First-principles data

α-cristobalite SiO2(101) with 4.9 single silanols per nm², band of the torsion of OH bonded to Si (one mode per cell) at the reacting site after the step Ge-O-H* + HfCl4 → Ge-O-HfCl3* + HCl (earlier: GeCl4 binds at O-H and loses Cl as HCl, then H2O replaces the grafted group's Cl with OH, releasing HCl (three times)), 1.6 nm² cell; DFT (PBEsol) (remark: not checked against measurements; the product may have lower forms; less sure, as it couples to atoms that were held; rough, from few k-points); in-plane IR intensity per cell (x + y) 58 km/mol